r2SCAN meta-GGA gives AcLaTl2SeS3 (space group Pm, #6) (remark: doubtful) a conduction-band effective mass of 0.97 m_e.